Simulation summary

1. SrIr2O6 (3 0 1) [Pnma]: r2SCAN E_vac − E_F 5.1 eV